formula & symmetry & case & theory & remark & energy stored in the relaxed damage [eV] \\
\hline
hexagonal silicon carbide & P63mc & recoil event initiated on the carbon sublattice, single 29.7 eV recoil event, 4H structure, one of the nonequivalent lattice sites, 4-fold coordinated by Si, 192-atom simulation cell, T = 0 K, initial velocity along [0.59 -1 0.41 -0.04] at 34° to a nearest-neighbor direction, aimed 0.4 Å wide of the C atom 3.0 Å ahead & RPBE on r2SCAN geometries & not checked against measurements & 11.08 \\